formula; case; functional; remark; (+1/0) charge transition level above the VBM of 4H-SiC [eV]
substitutional silicon defect (Si_C) near the SiO₂-on-SiC interface (4H polytype, (1-100) plane); d = 0.2 Å from interface 2 into a-SiO₂, first shell 1 O / 3 Si; TASK; "one site in one model; its depth differs with its charge; the same calculation in HSE06 missed its lab check"; 0.37